DFT (PBEsol) predicts that a neutral Cu monovacancy (next to 2 Al and 10 Cu) in Cu₇Al in Fm-3m (32-atom cell) has a density of states N(E) averaged over approximately E_F ± 0.4 eV of 0.300 states/eV per atom.
DFT (PBEsol) predicts that the (11-20) surface of Ba4IrCuZn2 in P-6m2 (6.6 Å film) has a density of states N(E) averaged over approximately E_F ± 0.2 eV of 0.864 states/eV per atom.
DFT (r2SCAN) gives substitutional Co on the Ni site in SrNiCuZn in R3m (1 in 8) an a of 4.185 angstrom, a unit cell dimension c of 15.70 angstrom, a mean dopant-site bond length (CN = 6) of 2.450 angstrom and a volume change per atom of -0.085 %.
revTPSS predicts that the (100) surface of SrBe₂N₂ in I4/mcm (11.2 Å film) (remark: doubtful: it includes the strain energy of another functional's geometry) has a specific surface energy of 2.2 J/m2.
DFT (LDA) predicts that a neutral Cr interstitial in MoCrC in P3m1 (27-atom cell) has a density of states N(E) averaged over approximately E_F ± 0.4 eV of 0.754 states/eV per atom.
hybrid DFT (HSE06) gives Pt₅Ni₃Cu₈ in C2/m a density of states N(E) averaged over approximately E_F ± 0.4 eV of 0.361 states/eV per atom.
DFT (r2SCAN) predicts that substitutional As on the Al site in calcium titanate-type MgAl₂O₄ (1 in 20) has a ΔE_sub of 7.5 eV.
r²SCAN+rVV10 predicts that In substituting for Mn in BaSrMnO4 in I4mm (1 in 4) has a computed largest gap near E_F of 1.250 eV and a computed E_gap (HOMO-LUMO) of 0.000 eV.